Simulation summary

Compound; Space group; System; Functional; Remark; Result
RuSc₆Ge₂; No. 189; -; PET-MAD-S 1.6 (machine-learned potential); -; lowest zone-center optical phonon frequency (negative if imaginary) 84.78 cm⁻¹
Ni₃ZrGe₂; No. 194; substitutional titanium impurity at the zirconium site (Ti_Zr), substituted fraction x = 1/6; MACE-MPA-0 (machine-learned potential); -; energy of substitution 0.55 eV
Al₈Cr₄Lu; No. 139; neutral hydrogen in an interstitial position (Hᵢ), cell size N_atoms = 26; PBEsol; -; "electronic DOS in a window of about ±0.4 eV centered on the Fermi energy 0.702 states/eV per atom; degree of spin polarisation around EF -0.16 %; maximum local spin moment 0.210 μ_B"
CuScCaSe₃; No. 11; -; optB88-vdW; doubtful: it includes the strain energy of another functional's geometry; formation energy -1.56 eV atom⁻¹